Relaxed structures from a DFT study of these cases:
- the etch step (*GeF)(*Si)2SiF + F(g) → (*GeF)(*Si)SiF2 + *Si• (F• breaking the Si-Si back bond) on Si0.5Ge0.5(100)-(2×1), with one F on each dimer atom
- the etch step F(g) → F (on its neighbour Si), with none of the surface's bonds parted, though Ge-Si is stretched to 3.0 Å (the first reaction of F• near the Si-Si back bond of (*GeF)(*Si)2SiF) on Si0.5Ge0.5(100)-(2×1), with one F on each dimer atom

They can include metastable forms and reference structures, such as a clean host or a free molecule. Learned potentials proposed many of the starting structures, and made any amorphous part.

A slab (F9Ge28H16Si28, net moment 1 μB), relaxed in r2SCAN+rVV10 with the first 32 atoms held:
81
Lattice="11.0667 0 0 0 11.0667 0 0 0 25" pbc="T T F"
H 3.598 0.842 6.015
H 9.121 0.841 6.005
H 4.704 1.916 6.021
H 10.257 1.954 6.036
H 0.807 3.582 6.037
H 6.372 3.599 6.016
H 1.93 4.685 6.029
H 7.483 4.721 6.046
H 9.133 6.326 6.044
H 3.584 6.371 6
H 4.724 7.489 6.036
H 10.237 7.505 6.044
H 0.831 9.102 6.049
H 6.342 9.119 6.042
H 1.928 10.234 6.016
H 7.467 10.225 6.018
Ge 2.767 0 6.959
Ge 8.3 0 6.959
Si 0 2.767 6.959
Ge 5.533 2.767 6.959
Ge 2.767 5.533 6.959
Si 8.3 5.533 6.959
Si 0 8.3 6.959
Si 5.533 8.3 6.959
Si 1.383 1.383 8.343
Ge 6.917 1.383 8.343
Si 4.15 4.15 8.343
Ge 9.683 4.15 8.343
Si 1.383 6.917 8.343
Si 6.917 6.917 8.343
Ge 4.15 9.683 8.343
Ge 9.683 9.683 8.343
Si 2.728 2.798 9.678
Si 0.053 5.501 9.706
Ge 5.538 5.531 9.724
Ge 2.752 8.289 9.737
Si 8.263 8.301 9.685
Si 5.532 11.058 9.717
Ge 0.002 0.044 9.764
Ge 8.334 2.746 9.781
Ge 4.102 1.383 11.022
Ge 9.664 6.892 10.984
Si 1.367 4.104 11.136
Si 6.944 4.162 11.067
Si 1.407 9.71 11.07
Ge 6.897 9.666 11.139
Si 9.711 1.402 11.216
Ge 4.16 6.931 11.202
Ge 5.551 2.777 12.385
Si 8.287 5.544 12.381
Ge 11.064 8.326 12.368
Si 2.751 11.056 12.425
Ge 8.322 0.007 12.6
Si 0.025 2.743 12.595
Ge 2.729 5.496 12.574
Si 5.542 8.317 12.616
Si 6.977 6.872 13.836
Si 9.753 9.63 13.832
Si 1.423 1.29 13.899
Ge 4.246 4.152 13.917
Ge 9.656 4.225 13.869
Ge 1.283 6.94 13.912
Si 4.116 9.759 13.861
Ge 6.835 1.404 13.956
Si 4.998 0.458 15.148
Ge 3.303 2.252 15.084
Ge 7.754 3.341 15.119
Si 6.054 5.13 15.121
Si 10.534 6.038 15.148
Ge 8.827 7.808 15.072
Ge 2.321 8.764 15.122
Si 1.027 10.775 15.647
F 10.691 10.719 16.395
F 5.369 0.041 16.638
F 5.683 5.551 16.609
F 10.898 5.641 16.645
F 2.954 8.161 16.633
F 2.84 2.816 16.665
F 8.308 8.235 16.678
F 2.015 0.204 16.805
F 8.223 2.971 16.755

A slab (F9Ge28H16Si28, net moment 1 μB), relaxed in r2SCAN+rVV10 with the first 32 atoms held:
81
Lattice="11.0667 0 0 0 11.0667 0 0 0 25" pbc="T T F"
H 3.598 0.842 6.015
H 9.121 0.841 6.005
H 4.704 1.916 6.021
H 10.257 1.954 6.036
H 0.807 3.582 6.037
H 6.372 3.599 6.016
H 1.93 4.685 6.029
H 7.483 4.721 6.046
H 9.133 6.326 6.044
H 3.584 6.371 6
H 4.724 7.489 6.036
H 10.237 7.505 6.044
H 0.831 9.102 6.049
H 6.342 9.119 6.042
H 1.928 10.234 6.016
H 7.467 10.225 6.018
Ge 2.767 0 6.959
Ge 8.3 0 6.959
Si 0 2.767 6.959
Ge 5.533 2.767 6.959
Ge 2.767 5.533 6.959
Si 8.3 5.533 6.959
Si 0 8.3 6.959
Si 5.533 8.3 6.959
Si 1.383 1.383 8.343
Ge 6.917 1.383 8.343
Si 4.15 4.15 8.343
Ge 9.683 4.15 8.343
Si 1.383 6.917 8.343
Si 6.917 6.917 8.343
Ge 4.15 9.683 8.343
Ge 9.683 9.683 8.343
Si 2.728 2.802 9.67
Si 0.04 5.531 9.701
Ge 5.536 5.528 9.724
Ge 2.745 8.28 9.737
Si 8.266 8.301 9.693
Si 5.56 11.046 9.721
Ge 11.065 0.04 9.763
Ge 8.326 2.739 9.782
Ge 4.123 1.384 10.991
Ge 9.669 6.917 11.02
Si 1.369 4.14 11.097
Si 6.931 4.151 11.07
Si 1.386 9.689 11.067
Si 9.711 1.401 11.215
Ge 4.153 6.92 11.203
Ge 6.933 9.671 11.176
Ge 5.533 2.766 12.4
Si 8.275 5.533 12.371
Ge 0.001 8.33 12.434
Si 2.753 11.052 12.361
Si 0.025 2.792 12.526
Ge 2.725 5.477 12.586
Si 5.529 8.31 12.605
Ge 8.366 0.007 12.662
Si 1.443 1.348 13.727
Si 6.927 6.829 13.813
Si 4.102 9.774 13.819
Ge 9.656 4.224 13.856
Ge 6.831 1.403 13.968
Ge 4.194 4.092 13.959
Ge 1.31 6.923 13.954
Si 9.794 9.639 13.985
Si 4.988 0.434 15.133
Ge 3.226 2.155 15.104
Ge 7.756 3.34 15.119
Si 6.023 5.098 15.123
Ge 8.754 7.747 15.055
Ge 2.368 8.782 15.132
Si 10.52 6.028 15.157
Si 0.325 9.992 15.717
F 0.421 0.347 16.416
F 5.676 5.536 16.612
F 3.076 8.207 16.622
F 8.162 8.164 16.64
F 5.337 11.058 16.622
F 2.743 2.573 16.721
F 10.858 5.61 16.653
F 8.222 2.967 16.755
F 10.898 9.018 16.881
